{"compound": "Tl2CdF4", "space_group": "C2/m, #12", "method": "DFT-HSE06", "calculated Eg^dir [eV]": 4.14}
{"compound": "K3W2Mo2O12", "space_group": "P4/mmm", "method": "DFT-r2SCAN", "density ρ [g/cm^3]": 6.14, "decomposition energy ΔEd (compound minus competing phases) [meV atom⁻¹]": 24, "atomization energy per atom [eV/atom]": 5.64, "density of states at the Fermi level [per eV per atom]": 0.19}
{"compound": "MnO", "space_group": "Pbca", "system": "transition: Néel", "method": "PBE+U linear response", "linear-response Curie–Weiss temperature ΘCW [K]": -927, "linear-response magnon bandwidth W [meV]": 67, "spin-wave velocity (linear response) [km/s]": 19.0, "expt.": "MnO (fcc, Fm-3m): Curie-Weiss temperature -610 K"}
{"compound": "CsLi3Hg2S4", "space_group": "Cmme, #67", "method": "r²SCAN+rVV10", "formation energy [eV/atom]": -0.95}
{"compound": "OsCu3Al4", "space_group": "Im-3m, #229", "method": "DFT-PBE", "volume [Å³/atom]": 13.4}
{"compound": "Pb2CoTiO6", "space_group": "I4mm, #107", "method": "r²SCAN+U", "calculated energy band gap [eV]": 0.00}
{"compound": "Cs2KSmCl6", "space_group": "Fm-3m, #225", "method": "r²SCAN+rVV10", "remark": "4f moments left out", "total magnetic moment per atom [μ_B/atom]": 0.00}
{"compound": "SrScCl5", "space_group": "P21/c, #14", "method": "DFT-r2SCAN", "total magnetic moment per atom [μ_B/atom]": 0.00}